Calculated properties

ilmenite-type magnesium metastannate (space group R-3, no. 148), ion: O, by: vacancy, directions: 1 by a learned potential (on structures that it relaxed and DFT didn't) -> Em(V_O) along the lowest-barrier path (MLIP) 1.21 eV
perovskite sodium antimonate (space group Pnma, no. 62), ion: O, by: vacancy, directions: 1 by a learned potential (on structures that it relaxed and DFT didn't) -> Em(V_O) along the lowest-barrier path (MLIP) 0.88 eV
Ruddlesden-Popper barium orthostannate (space group I4/mmm, no. 139), ion: O, by: vacancy, directions: 1 by a learned potential (on structures that it relaxed and DFT didn't) -> Em(V_O) along the lowest-barrier path (MLIP) 0.52 eV
LiNiMnO4 (space group Imma), ion: O, by: vacancy, directions: 1 by a learned potential (on structures that it relaxed and DFT didn't) -> Em(V_O) along the lowest-barrier path (MLIP) 1.67 eV
Ba6PtTi5O18 (space group P3m1, no. 156), ion: O, by: vacancy, directions: 1 by a learned potential (on structures that it relaxed and DFT didn't) -> Em(V_O) along the lowest-barrier path (MLIP) 1.52 eV